Computed values

Q: What does r2SCAN meta-GGA give for titanium-site hafnium (HfTi) (site 1 of 8) in Ti2Ta (P2_1/m) (substitution level 1/32) (remark: doubtful: the cells may differ in a second way, such as a distortion that only some of them made, so their differences needn't come from the stated change)?
A: The ΔE_sub is 0.1 eV.